DFT results

formula  space group  system  method  remark  result
a-InGaZnO4 obtained at a quenching rate of 270 K ps⁻¹  -  O atom (bonded to 1 In, 1 Ga and 1 Zn; 3.08 Å from the defect) at an O vacancy holding one H (charge +1; as H on metal; the missing O was bonded to 1 In, 1 Ga and 2 Zn; nearest metals Ga at 1.9 Å, In at 2.2 Å, Zn at 2.3 Å, Zn at 2.5 Å and Zn at 3.6 Å)  r²SCAN  such values missed their lab check; a learned potential made the glass; includes a lasting rearrangement of the glass; the sign means little, as η is near 1  ¹⁷O quadrupole coupling C_Q (eQV_zz/h) 3.78 MHz; ηQ 0.93
bare W(110) slab  -  pentakis(dimethylamido)tantalum adsorbed on a full inhibitor layer of butanethiol (bound by BuSH → C4H9* + S* + ½ H2; 2.7 per nm²), less one molecule per cell,, supercell area 1.48 nm², p_gas = 10 Pa  transition-state theory on optB88-vdW//r2SCAN+rVV10  not checked against measurements; the inhibitors move aside, over an unknown barrier; with estimated vibrations  log10(θ) at adsorption-desorption equilibrium for the intact molecule, 250 °C, reactions ignored -2.7
reaction Al(N(CH3)2)2(CH3)* → Al(N(CH3)2)(CH3)* + N(CH3)2* on Al-terminated Al3Ti(110)  -  -  rev-vdW-DF2  this method missed its lab check  activation energy from the adsorbed reactant 0.78 eV; TS energy vs. gas-phase reactant -1.83 eV
NaCl-type AlN with 8.33% Mg and 8.33% Zr substitution on the cation sublattice  -  zero pressure, one Al40Mg4Zr4N48 SQS  HSE06 on r2SCAN+rVV10 geometries  the same calculation in r2SCAN+rVV10 missed its lab check  energy relative to the wurtzite phase 218.1 meV per formula unit
bare Ru(0001) slab  -  reaction [C6H17N2Si]* + Ru(tmm)(CO)3 → [C6H17N2Si]Ru(tmm)(CO)2* + CO (Ru(tmm)(CO)3 = tricarbonyl(trimethylenemethane)ruthenium) at a full inhibitor layer of bis(dimethylamino)dimethylsilane (bound by SiMe2(NMe2)2 → SiC6H17N2* + ½ H2; 1.9 per nm²), 1.57 nm² supercell  r2SCAN+rVV10  not checked against measurements; an unconfirmed saddle  ETS − E(separated reactants) 1.41 eV; ΔE‡ (from the adsorbed state) 1.92 eV
copper  Fm-3m  open [11-2] step on the (111) surface, Cu atom coordinated by 9 atoms within 3.03 Å, non-reconstructed (132) vicinal with single-height steps separating terraces of width 5.0 Å  GGA-PBEsol  -  outward displacement from the bulk position normal to the vicinal surface -0.01 angstrom; average relative bond-length change Δd/d_bulk -0.7 %; centroid of the occupied d-projected DOS with respect to EF -2.58 eV
fragmentation of surface-bound SiClN(C(CH3)(NCH(CH3)2))(CH(CH3)2) into surface-bound SiN(C(CH3)(NCH(CH3)2))(CH(CH3)2) and one Cl adatom on silicon-terminated NiSi2(111)  -  -  harmonic transition-state theory on RPBE//rev-vdW-DF2  -  log10 of the forward rate coefficient in s⁻¹ at 200 °C 7.3; log10 of the forward rate coefficient in s⁻¹ at 300 °C 8.3; log10 of the forward rate coefficient in s⁻¹ at 400 °C 8.9; log10(k_rev/s⁻¹) at 300 °C, per site at unit coverages 4.3
hydrogen at the coincidence-lattice interface of molybdenum (110) with the tantalum-terminated (0001) face of WC-type TaN  -  A = 1.05 nm² per solute, coincidence lattice of 15:14 surface meshes, azimuthal rotation 0.4°, TaN strained by 1.4% and -0.7%  r²SCAN  not checked against measurements; an idealized interface, with no sites tried inside the TaN; the host has moments that may be an artifact  free-surface segregation energy from an interstitial site in bulk Mo (negative if bound), solute on the TaN fracture surface -2.08 eV
sapphire (aluminum(III) oxide)  -  H(i)–Hf(Al) center, charge -1, C1 but nearly C3 symmetry, local vibrational mode: the 2nd highest of 3  RPBE at r2SCAN's lattice  -  vibrational frequency in the harmonic approximation 1162 1/cm
amorphous In-Ga-Zn oxide (In:Ga:Zn = 2:1:1)  -  O atom (bonded to 1 In and 2 Ga; 4.00 Å from the defect) at an O vacancy holding two H (charge 0; as two H on metals; the missing O was bonded to 3 In and 1 Zn; nearest metals In at 2.0 Å, In at 2.2 Å, In at 2.3 Å, Zn at 3.1 Å and Ga at 3.6 Å)  r²SCAN  such values missed their lab check; a learned potential made the glass  ¹⁷O quadrupole coupling C_Q (eQV_zz/h) 5.73 MHz; ηQ 0.23
amorphous Ga-Zn oxide (Ga:Zn = 1:1)  -  O atom (bonded to 1 Ga and 2 Zn; 3.47 Å from the defect) at an O vacancy holding two H (charge +2; as one H on metal and a hydroxyl; the missing O was bonded to 2 Ga and 1 Zn; nearest metals Ga at 1.7 Å, Ga at 2.1 Å, Zn at 2.2 Å, Zn at 3.3 Å and Zn at 3.5 Å)  r²SCAN  not checked against measurements; a learned potential made the glass; without the cell's charged background, about 0.2 eV higher per unit of positive charge; with the core hole its sign may differ  initial-state oxygen 1s core-electron binding energy minus its mean value in the film without defects -0.31 eV; ΔEB(O 1s, initial state) with respect to the same site in the defect-free cell 0.10 eV
decomposition of surface-bound NHN to surface-bound N2 and hydrogen adatom on Mo(110)  -  -  RPBE//rev-vdW-DF2  -  activation energy from the adsorbed reactant 1.18 eV
OH-covered SiO2 (0001) surface (α-quartz model) with 9.7 silanediol-type hydroxyls per nm², counted as OH  -  etch step (*O)2SiF(OH) + HF(g) + HF(g) → (*O)SiF2(OH) + *OH + HF(g) (HF breaking the Si-O back bond, with a second HF as the proton's relay), 1.44 nm² surface cell  ωB97M-V//r2SCAN+rVV10  r2SCAN+rVV10 missed its lab check on barriers; a higher saddle may lie on the way; the saddle may be that of another motion  ΔE‡ relative to the adsorbed state 1.58 eV; transition-state energy vs. reactants at infinite separation 0.57 eV; Ea,rev (from the adsorbed products) 1.09 eV; maximum energy climb along the path through desorption, from any state to a later one 1.66 eV
4H-carborundum  P63mc  Bi(C) defect, 4H, hexagonal carbon site, +1 charge state, defect density 1e20 cm⁻³, electron-phonon scattering neglected  HSE06 (partly with r2SCAN force constants) + T-matrix and Boltzmann transport  the same calculation in r2SCAN missed its lab check on dopants that give free carriers; the defect's scattering is probably a little low; from a small supercell, whose images affect the defect strongly  mode-averaged phonon-defect scattering rate at ν = 2 THz 10 ns⁻¹; mode-averaged phonon-defect scattering rate at ν = 3 THz 970 ns⁻¹; mode-averaged phonon-defect scattering rate at ν = 4 THz 150 ns⁻¹; mode-averaged phonon-defect scattering rate at ν = 6 THz 51 ns⁻¹; mode-averaged phonon-defect scattering rate at ν = 8 THz 120 ns⁻¹; mode-averaged phonon-defect scattering rate at ν = 12 THz 120 ns⁻¹
the gas-phase dissociative ionization e⁻ + CF3CF2CHF2 → n-C3F7⁺ + H + 2 e⁻  -  parent molecule: 1,1,1,2,2,3,3-heptafluoropropane  r2SCAN-D4//ωB97X-D3(BJ)  -  0 K thermochemical limit for the reaction 13.27 eV
gas-phase electron-impact dissociative ionization e + YH2(OH) → YH2⁺ + OH + 2e  -  -  CCSD(T)//ωB97X-D3(BJ)  not checked against measurements  0 K thermochemical limit for the reaction 11.92 eV